crystal; symmetry; case; experiment; method; remark; result
Ca₂HgZnTe₄; R3m, No. 160; -; -; DFT-PBEsol; -; computed smallest direct gap 0.598 eV
La₂AgGa₃; P3m1, No. 156; -; -; HISS+SOC; -; density of states N(E) averaged over approximately E_F ± 0.2 eV 0.162 states/eV per atom
RuCoAl₂; Cmmm, No. 65; -; -; DFT-PBEsol; -; Debye temperature derived from elastic moduli 579.7 K
CaZn2As2; P-3m1; -2% biaxial strain in the (0001) plane; -; PBE0; -; computed band gap 2.01 eV
Hf₃ZrO₈; P2/m, No. 10; -; -; DFT (r2SCAN); -; hole effective mass (harmonic mean over directions) 2.035 m0
TiNbVW; F4̄3m, No. 216; -0.75% isotropic strain within the (001) plane; -; vdW-DF3-opt2; -; "density of states N(E) averaged over approximately E_F ± 0.2 eV 1.640 states/eV per atom; average v_F 3.887 10⁵ m/s; ΔE vs. the undeformed cell 1.396 meV per atom; direction-averaged in-plane stress σ_ip (positive for tension) -1.934 GPa"
infinite-layer SrCuO₂; P4/mmm, No. 123; +1.6% isotropic strain within the (001) plane; -; DFT (r2SCAN); -; lowest zone-center optical phonon frequency (negative if imaginary) 148.4 cm^-1
TaAgPtPd; I4̄m2, No. 119; -; -; DFT-PBEsol; -; heat of formation -0.28 eV atom⁻¹
Mo₃SnS₇Te; P3m1, No. 156; under uniaxial strain of -0.5% in the [11̄00] direction; -; r²SCAN+rVV10; -; density of states N(E) averaged over approximately E_F ± 0.4 eV 0.079 states/eV per atom
InAl2N3; I-4m2; +3% uniaxial strain along [110]; -; DFT (r2SCAN); -; cell volume per atom 12.1 Å^3/atom
AuNiP; P4/nmm; -; -; revTPSS; -; cell volume per atom 13.9 Å^3/atom
Ba₂PdCuSb₂; P6̄m2, No. 187; -; -; DFT (r2SCAN); -; "phonon-limited resistivity along the c axis at 300 K 8882 μΩ-cm; mean free path of electrons at 300 K 13.88 nm"
PbSiO₄; P222₁, No. 17; -; -; hybrid DFT (HSE06); -; "crystallographic density D_x 4.479 g/cc; mean NN distance 1.760 Å; lattice constant a 5.284 Å; b lattice parameter 8.562 Å; unit-cell edge length c 4.905 Å; avg. NN distance at the Pb site (4 neighbors) 2.031 Å"
CsRbSbF₅; Amm2, No. 38; -1.6% isotropic strain within the (100) plane; -; DFT-PBEsol; without LO-TO splitting; maximum zone-center phonon frequency (no LO-TO splitting) 522 cm^-1
Cu₂FeSiS₄; I4̄2m, No. 121; -; -; hybrid DFT (HSE06); not the ground state; conduction-band effective mass 1.10 m0
AgGaO2; I-42d; +1.2% uniaxial strain along [110]; unstrained AgGaO2 (β, cristobalite type): band gap 2.18 eV; vdW-DF-cx; doubtful: the gap is so narrow that the bands may be crossed or inverted; computed band gap 0.02 eV